DFT results

Within r²SCAN+rVV10, Sb2 Sn1 Te4(10-110) surface in R-3m, rhombohedral (top layer Te, then Sb) is found to have an isotropic part of the surface stress tensor (positive for tension) of 0.0 N/m.

Within r²SCAN+rVV10, the (0001) surface of Eu2PI in R-3m (ending in half a plane of I over Eu) is found to have an isotropic part of the surface stress tensor (positive for tension) of 0.0 N/m.

Within r²SCAN, B1 La1 Mn2 Si2(001) surface in P4/mmm, tetragonal (top layer a half-occupied layer of La, then Si) is found to have an isotropic part of the surface stress tensor (positive for tension) of 1.3 N/m.

Within r²SCAN+rVV10, the (101) surface of AgCuSnTe3 in P21/m (ending in Sn over Te) is found to have an isotropic part of the surface stress tensor (positive for tension) of 0.3 N/m.

Within r²SCAN, Ba4 O10 Pt1 Ti2(001) surface in Cmce, orthorhombic (top layer a half-occupied layer of O, then TiO$_{2}$) is found to have an isotropic part of the surface stress tensor (positive for tension) of 0.4 N/m.

Ge1 Sc4 Te3(101) surface in I4/mmm, tetragonal (top layer a half-occupied layer of ScTe, then Te) was studied in r²SCAN, where its isotropic part of the surface stress tensor (positive for tension) equals 1.2 N/m.

The (210) surface of MoCoB in Pnma (ending in B over Mo) was studied in r²SCAN, where its isotropic part of the surface stress tensor (positive for tension) equals 3.8 N/m.

The (110) surface of Ti2GeSi3 in C2221 (ending in 2 Si over 2 Ti) was studied in r²SCAN, where its isotropic part of the surface stress tensor (positive for tension) equals 0.2 N/m.

B1 Pt1(01-11) surface in P-3m1, trigonal (top layer B, then Pt) was studied in r²SCAN, where its isotropic part of the surface stress tensor (positive for tension) equals 2.9 N/m.

Cu1 Se1(110) surface in Cmcm, orthorhombic (top layer Cu, then 2 Cu) was studied in r²SCAN, where its isotropic part of the surface stress tensor (positive for tension) equals -0.3 N/m.

The (101) surface of ZrTi2Ga4 in I4/mmm (ending in 2 Ga over Ti) was studied in r²SCAN, where its isotropic part of the surface stress tensor (positive for tension) equals 1.6 N/m.

alpha-LaB$_{3}$O$_{6}$(010) surface (top layer 2 B, then 2 O) was studied in r²SCAN, where its isotropic part of the surface stress tensor (positive for tension) equals 0.4 N/m.

Within r²SCAN, Ag1 Dy1 Pb1(10-10) surface in P6$_{3}$mc, hexagonal (top layer a half-occupied layer of Dy, then AgPb) is found to have an isotropic part of the surface stress tensor (positive for tension) of -0.6 N/m.

C3 La2 Ni5(001) surface in P4/mbm, tetragonal (top layer a half-occupied layer of La$_{2}$Ni, then Ni$_{4}$C$_{3}$) was studied in r²SCAN, where its isotropic part of the surface stress tensor (positive for tension) equals 1.8 N/m.

Al1 Gd1(110) surface in Cmcm, orthorhombic (top layer Gd, then Al) was studied in r²SCAN, where its isotropic part of the surface stress tensor (positive for tension) equals 0.8 N/m.

Within r²SCAN, La2 O5 Sc2(011) surface in Imma, orthorhombic (top layer a half-occupied layer of ScO$_{2}$, then La) is found to have an isotropic part of the surface stress tensor (positive for tension) of -0.2 N/m.

Be1 Mg1 S2(110) surface in I-42d, tetragonal (top layer S, then MgBe) was studied in r²SCAN, where its isotropic part of the surface stress tensor (positive for tension) equals 0.3 N/m.

The (100) surface of MgNiGe in Pnma (ending in half a plane of Mg over Ni, Ge, Ge, Ni, 2 Mg and Ni) was studied in r²SCAN, where its isotropic part of the surface stress tensor (positive for tension) equals 1.7 N/m.

scheelite-type BaWO$_{4}$(101) surface in I4$_{1}$/a, tetragonal (top layer Ba, then O) was studied in r²SCAN, where its isotropic part of the surface stress tensor (positive for tension) equals 0.1 N/m.

CsCl-type YbTl(110) surface (top layer YbTl, then YbTl) was studied in r²SCAN, where its isotropic part of the surface stress tensor (positive for tension) equals 0.8 N/m.

Pt1 Si1 Sr1(110) surface in P2$_{1}$3, cubic (top layer Sr, then Pt1 Si1 Sr1) was studied in r²SCAN, where its isotropic part of the surface stress tensor (positive for tension) equals 0.2 N/m.

The (100) surface of Cu2MgSiSe2S2 in C2 (ending in half a plane of Cu over SeS) was studied in r²SCAN, where its isotropic part of the surface stress tensor (positive for tension) equals 0.0 N/m.

The (40-1) surface of AgCuZrTe3 in C2/m (ending in Te over Cu and Te) was studied in r²SCAN+rVV10, where its isotropic part of the surface stress tensor (positive for tension) equals 0.2 N/m.

Within r²SCAN, Al5 Ba4(10-10) surface in P6$_{3}$/mmc, hexagonal (top layer Al, then a half-occupied layer of Ba and Ba$_{2}$Al$_{2}$) is found to have an isotropic part of the surface stress tensor (positive for tension) of 1.1 N/m.